First-principles data

amorphous SiO2 with 4.1 OH per nm², Si atom (in C4H12NSi; bonded to N and 2 C, and to O of the surface) of the adsorbed product of the step O-H* + SiMe2(NMe2)2 → O-SiMe2(NMe2)* + HNMe2, coverage 0.69 per nm²; r2SCAN+rVV10 (remark: one small patch, and a learned potential made the glass; the surface is metastable, as it has a lower form; the product may have lower forms); bonded Si–N distance 1.77 Å; bonded Si–C distance 1.85 Å; adsorbate–surface Si–O bond length 1.64 Å; vertical distance above the highest heavy atom of the adsorbate-free surface 0.9 Å
gaseous GeH3(SH), name: (sulfanyl)germane; PBE0-D3(BJ)//ωB97X-D3(BJ) (remark: not checked against measurements; the ion is at best metastable); adiabatic electron affinity (EA_a) -0.07 eV; vertical electron detachment energy of the anion 1.51 eV
fcc Ag Σ3 (110)/(114) [1-10] asymmetric tilt grain boundary; PBEsol (remark: the same calculation in r2SCAN missed its lab check); grain boundary energy 0.329 J m-2
cyclo[CH(SiCl)CHCHCHCH] adsorbed on Ni/Si-terminated NiSi(010) (axes b < a < c); RPBE//rev-vdW-DF2 (remark: the same calculation in rev-vdW-DF2 missed its lab check); formation energy relative to HCl(g), SiH4(g), CH4(g) and H2(g) 4.85 eV
Mo_Al at the Σ5 (310)[001] STGB of CsCl-type NiAl, one solute atom per 0.78 nm²; r2SCAN (remark: not checked against measurements); E_seg at the most stable segregation site, relative to a substitutional site in bulk NiAl (negative if bound) -0.45 eV
Nb on Ta's site in amorphous Ru50Ta50, mean over sites; PBEsol on r2SCAN geometries (remark: not checked against measurements; a learned potential made the glass; only 2 sites gave a value; sites were chosen for an easy hop of the host's atom); binding energy with an adjacent tantalum vacancy, positive when binding is favorable 0.01 eV; Em (hop into adjacent Ta vacancy) 0.71 eV
gas-phase dissociation BCl(NMe2)⁻ → BCl⁻ + NMe2; ωB97M-V//ωB97X-D3(BJ) (remark: not checked against measurements); energy change on dissociation at 0 K 4.34 eV
alpha-gallium oxide, Al_Ga, neutral, averaged over directions; r2SCAN + T-matrix and Boltzmann transport (remark: this method missed its lab check); lattice contribution to the thermal conductivity at 300 K with 1 × 10¹⁷ defects per cm³ 16.3 W/m·K; lattice thermal conductivity κL (300 K, 1e18 defects/cm³) 16.3 W/m·K; κ_lat(300 K) at a defect concentration of 1×10¹⁹ cm⁻³ 16.3 W/m·K; 300 K lattice thermal conductivity at a defect density of 1E20 cm-3 15.9 W/m·K; phonon thermal conductivity at 300 K and a defect density of 1 × 10²¹ cm⁻³ 13.5 W/m·K
Ge(110) with a monolayer of H (one on each outermost Ge atom), etch step (*Ge)(*GeH)2GeF + HF(g) + NH3(g) → (*Ge)(*GeH)GeF2 + *GeH2 + NH3(g) (HF breaking the Ge-Ge chain bond, with NH3 as the proton's relay), 1.36 nm² cell; transition-state theory on HSE06-D3(BJ)//r2SCAN+rVV10 with a ωB97M-V cluster correction (remark: r2SCAN+rVV10 missed its lab check on barriers); log10(k/s⁻¹) for barrier crossing from the adsorbed state at 25 °C -27.5; log10(k/s⁻¹) for barrier crossing from the adsorbed state at 250 °C -10.5; log10(k/s⁻¹) for barrier crossing from the adsorbed state at 600 °C -1.4
amorphous InGaZnO4, 12 O atoms (those within 4 Å of the defect) at an O vacancy holding one H (charge -1; as H on metal; the missing O was bonded to 1 In, 2 Ga and 1 Zn; nearest metals Zn at 1.8 Å, Ga at 2.2 Å, Ga at 2.4 Å, In at 2.5 Å and Ga at 2.9 Å); r2SCAN (remark: not checked against measurements; a learned potential made the glass; it may ionize in a larger cell; metals trap two of the electrons, and in HSE06 such forms are almost never as stable as charge +1; includes a lasting rearrangement of the glass; without the cell's charged background, about 0.2 eV higher per unit of positive charge); initial-state ⟨EB(defect) − EB(no defect)⟩ for the O 1s level of the same atoms 0.06 eV
gas-phase decomposition of the GeCl3(OSiH3)⁻ anion to SiH3O⁻ and neutral GeCl3; ωB97M-V//ωB97X-D3(BJ) (remark: not checked against measurements); energy change on dissociation at 0 K 2.91 eV
pristine molybdenum (110) substrate, C atom (in C5H13O2Si; bonded to 2 H, C and Si) of reacted Si(nPr)(OMe)3 (split into C5H13O2Si (on Mo) and CH3O (on Mo)), coverage 0.65 per nm²; PBEsol ΔSCF on r2SCAN+rVV10 geometries (remark: its lab check passed, but had no case like this; other products may be lower); Fermi-referenced C 1s XPS binding energy calibrated to a single measured peak 284.15 eV
elementary step CH3C(CH)CH* + * → CH3C(C)CH* + H* on Mo3Si(110) with Si termination; optB88-vdW//rev-vdW-DF2 (remark: not checked against measurements); ΔrE for separately adsorbed species 0.36 eV
LuPd2Si2 (I4/mmm), (101) top surface, current along [010], single crystal with fully diffuse surfaces; r2SCAN + a Boltzmann size-effect model (remark: not checked against measurements; its bulk resistivity comes from a calculation that missed its lab check); resistivity at 295 K for a film thickness of 5 nm 39.4 μΩ-cm; resistivity at 295 K for a film thickness of 10 nm 30.5 μΩ-cm; resistivity at 295 K for a film thickness of 20 nm 26.0 μΩ-cm
orthorhombic Pca2_1 ZrO2:La (6.25% of cation sites) with compensating vacancies on 1.56% and additional uncompensated vacancies on 1.56% of the O sites, stress-free, one quasi-random Zr30La2O62 cell; HSE06 (remark: not checked against measurements); a-axis length 5.294 Å; unit-cell edge b 5.078 Å; unit-cell dimension along the c axis 5.124 Å
hydroxylated monoclinic HfO2(-111), with 2.3 terminal OH and 2.3 bridging OH per nm², reaction O-MoO2Cl* + H2O → O-MoO2(OH)* + HCl (co-reactant's ligand exchange; following O-H* + MoO2Cl2 → O-MoO2Cl* + HCl; the grafted Mo is bonded to two O of the surface), 1.31 nm² cell; rev-vdW-DF2//r2SCAN+rVV10 (remark: not checked against measurements); binding energy before reaction (negative if bound) -1.28 eV; energy of the separated products relative to the separated reactants 0.27 eV; energy change from separated reactants to products still adsorbed on the surface 0.04 eV; energy of desorption of the gaseous product 0.23 eV